With BEEF-vdW, we obtain for the As_Te defect (site 1 of 5) in tetragonal SnPb6Se2Te5 (space group I4mm) (20% As) (remark: doubtful) a total magnetic moment per cell of 0.219 Bohr magnetons and a maximum spin magnetic moment on a single atom of 0.074 Bohr magnetons. Calculations on the Te_I defect (site 3 of 4) in triclinic HgI2Cl (space group P1) (1 in 16) with DFT (LDA) yield a total magnetic moment per cell of 1 Bohr magnetons and a maximum spin magnetic moment on a single atom of 0.645 Bohr magnetons. Calculations on the Br_Cl defect in cubic K4MnCl6 (potassium hexachloromanganate(II)) (space group Im-3m) (1 in 18) with DFT (r2SCAN) yield a total magnetic moment per cell of 15 Bohr magnetons and a maximum spin magnetic moment on a single atom of 4.574 Bohr magnetons. Calculations on the Al_Sn defect in Sr2PbO4-type cadmium stannate (1 in 4) with DFT (r2SCAN) yield a total magnetic moment per cell of 1 Bohr magnetons and a maximum spin magnetic moment on a single atom of 0.183 Bohr magnetons.